Simulation summary

Mn substituting for Si at the coincidence interface of tetragonal MoSi2(110) with O-terminated α-quartz SiO2(0001), one solute atom per 1.59 nm², matched at 9:7 surface cells, rotated by 19°, SiO2 strained by 4.4% and 4% by RPBE (remark: not checked against measurements; an idealized interface, with no sites tried inside the SiO2; the partner has distorted) → segregation energy at the most stable site, relative to a substitutional site in bulk MoSi2 (negative = favorable segregation) -1.20 eV
the reaction Ta(CH3)3Cl2* → Ta(CH3)2Cl2* + CH3* on Al-terminated Al3Ta(110) precovered with 17.9 Ta per nm², 1.4 nm² cell by r²SCAN+rVV10//rev-vdW-DF2 (remark: the same calculation in rev-vdW-DF2 missed its lab check on clean surfaces' barriers; DFT didn't follow the whole path; further bonds break past the saddle) → transition-state energy referenced to the vapor-phase reactant -5.98 eV
3C-carborundum, W atom occupying a Si lattice site (W_Si), charge state 0, 2 unpaired spins, defect concentration 1e20 cm⁻³ by PBEsol (partly with r²SCAN force constants) + T-matrix and Boltzmann transport (remark: the same calculation in r2SCAN missed its lab check; leaves out scattering by the defect's spin or reorientation; from a small supercell, whose images affect the defect strongly; the force constants are rough; sensitive to a small gap between the defect's levels) → avg. phonon-defect relaxation rate 1/τ_def (f = 2 THz) 9.0 ns⁻¹, avg. phonon-defect relaxation rate 1/τ_def (f = 3 THz) 1100 ns⁻¹, avg. phonon-defect relaxation rate 1/τ_def (f = 4 THz) 66 ns⁻¹, avg. phonon-defect relaxation rate 1/τ_def (f = 6 THz) 52 ns⁻¹, avg. phonon-defect relaxation rate 1/τ_def (f = 8 THz) 95 ns⁻¹, avg. phonon-defect relaxation rate 1/τ_def (f = 12 THz) 96 ns⁻¹
the aqueous cleavage of the Si-O bond of Si(OH)2-O in the ring Si(OH)2O(SiH2O)2 (a cluster model of strained SiO2) by HF with HCl, 3 further explicit waters, etchant at 1 mol/L, its parts already together, associative path by PBE0-D3(BJ)/SMD//B3LYP-D4 (remark: this method missed its lab check; in ωB97M-V/SMD it lies below a neighboring minimum, so is no barrier from that side) → relative Gibbs energy of TS3 (Si-O scission and H transfer, 25 °C, separated reactants = 0) 40.6 kJ mol⁻¹
AlCl3 adsorbate on the IrAl(110) slab with mixed Al–Ir termination and a pre-existing F adlayer of 9.8 atoms/nm², simulation cell of 1.02 nm² in the surface plane by r²SCAN+rVV10//rev-vdW-DF2 (remark: the same calculation in rev-vdW-DF2 missed its lab check on clean surfaces; the surface itself rearranges; the layer rearranges into a lower form than its reference; an adsorbed state may be short-lived; it may split as it lands; the layer has a lower arrangement that the search missed; the search may have missed a lower arrangement of the layer; may include a further rebuilding of the surface) → adsorption energy, with more negative values meaning stronger binding -2.60 eV
the reaction SiH2Cl2* → SiHCl2* + H* on Si-terminated CoSi2(111) precovered with 3.4 acac per nm², 1.49 nm² cell, acac: acetylacetonate by RPBE//rev-vdW-DF2 (remark: the layer has a lower arrangement that the search missed; the surface itself rearranges; counts from the reactant's rearranged layer; the top may be too high, as its layer is in a higher form than the reactant's) → transition-state energy referenced to the vapor-phase reactant 2.35 eV
amorphous HfO2 surface with 6.7 OH groups per nm², band of the bend of OH bonded to two Hf (mixed with the symmetric Hf-O stretch of OH bonded to two Hf; the 6th highest in wavenumber of 6 such; 2 modes per cell), lateral cell size 1.2 nm² by rev-vdW-DF2 (remark: such values missed their lab check in r2SCAN+rVV10; one small patch, and a learned potential made the glass; less sure, as it couples to atoms that were held) → intensity-weighted average harmonic wavenumber 452 cm⁻¹
aluminium nitride (AlN), complex of a N interstitial and a Ga atom occupying an Al lattice site (N_i–Ga_Al), minimum-energy configuration at every charge state by DFT-r2SCAN (remark: not checked against measurements) → ε(2+/+) − E_v 0.09 eV, ∂(ε(+2/+1) − E_VBM)/∂P -5 meV/GPa, rate of change with pressure of E_C − E_T for the (+2/+1) level 48 meV/GPa
amorphous indium-gallium oxide (1:2 In:Ga), O atom (neighbours Ga at 1.84 Å (which has 4 O), In at 2.02 Å (4 O), In at 2.25 Å (4 O); 3.62 Å from the defect) at an O vacancy holding one H (charge -1; as H on metal; the missing O was bonded to 1 In and 2 Ga; nearest metals Ga at 1.6 Å, In at 1.7 Å, Ga at 2.1 Å, Ga at 3.2 Å and Ga at 3.8 Å) by HSE06 ΔSCF on r²SCAN geometries (remark: not checked against measurements; a learned potential made the glass; metals trap two of the electrons, and in HSE06 such forms are almost never as stable as charge +1; without the cell's charged background, about 0.2 eV higher per unit of positive charge) → ΔE_B(O 1s) with respect to the pristine-film O average -0.17 eV
H-saturated Si(100)-2×1 (two H per dimer, one on each Si), band of the Si-H stretch of SiH bonded to three Si (the higher in wavenumber of 2 such; 2 modes per cell) at the reacting site after the step Si-H* + Mo(NtBu)2(NMe2)2 → Si-Mo(NtBu)2(NMe2)* + HNMe2, lateral cell size 1.2 nm² by DFT-PBEsol (remark: not checked against measurements; the product may have lower forms) → absolute IR intensity A per cell (E-field perpendicular to the surface) 12 km/mol
gallium(III) nitride (GaN), complex of a Ca atom occupying a Ga lattice site and an Al atom occupying a Ga lattice site (Ca_Ga–Al_Ga), charge +1, spin 1, about C1 symmetry, nucleus: Ga with 4 N at 1.93 to 1.96 Å, 1.96 Å from the atom with the most spin by DD-PBE0 on HSE06 geometries → C_Q(⁶⁹Ga) 21.3 MHz, Voronoi atomic spin population ρ -0.007 electrons
amorphous In-Zn oxide (In:Zn = 1:5), O atom (bonded to 1 In and 3 Zn; 3.76 Å from the defect) at an O vacancy (charge 0; the missing O was bonded to 1 In and 3 Zn; nearest metals Zn at 1.7 Å, Zn at 1.9 Å, Zn at 2.0 Å, In at 2.6 Å and Zn at 3.1 Å) by DFT-r2SCAN (remark: such values missed their lab check; a learned potential made the glass; it may ionize in a larger cell) → oxygen-17 quadrupolar coupling C_Q -1.16 MHz, EFG asymmetry parameter η 0.85
amorphous Ga-Zn oxide (Ga:Zn = 1:5), O atom (bonded to 2 Ga and 2 Zn; 3.00 Å from the defect) at an O vacancy (charge 0; the missing O was bonded to 1 Ga and 2 Zn; nearest metals Zn at 1.6 Å, Zn at 1.6 Å, Ga at 1.6 Å, Zn at 3.2 Å and Zn at 3.4 Å) by DFT-r2SCAN (remark: not checked against measurements; a learned potential made the glass; with the core hole its sign may differ) → initial-state O 1s binding energy relative to the average for oxygen in the defect-free film 0.90 eV, initial-state chemical shift of the O 1s XPS binding energy from the same atom's defect-free value -0.01 eV
cleavage of CH3OH* into CH2OH* and H* on the Al/Cu-terminated (101) surface of θ-phase CuAl2 by rev-vdW-DF2 (remark: not checked against measurements) → reaction energy E_rxn, non-interacting separate adsorbates 0.32 eV
COOH adsorbed on Mo(110) precovered with 1.7 C6H6 per nm², 1.75 nm² cell by r²SCAN+rVV10//rev-vdW-DF2 (remark: the same calculation in rev-vdW-DF2 missed its lab check on clean surfaces) → energy of formation from H2O(g), CH4(g) and H2(g) 0.61 eV
InGaZnO4 in the amorphous phase, Ga atom (neighbours O at 1.89, 1.91, 1.94 and 1.99 Å; H at 1.67 Å; nearest metal Ga at 2.88 Å; 1.67 Å from the defect) at interstitial H (charge -1; as H on metal; nearest metals Ga at 1.7 Å, Zn at 1.7 Å, Zn at 2.7 Å, Ga at 3.3 Å and Ga at 3.3 Å) by DFT-r2SCAN (remark: not checked against measurements; a learned potential made the glass; usually not the lowest form at this charge; includes a lasting rearrangement of the glass; without the cell's charged background, about 0.2 eV higher per unit of positive charge; with the core hole its sign may differ) → initial-state Ga 1s binding energy relative to the average for gallium in the defect-free film 0.16 eV, initial-state chemical shift of the Ga 1s XPS binding energy from the same atom's defect-free value 0.00 eV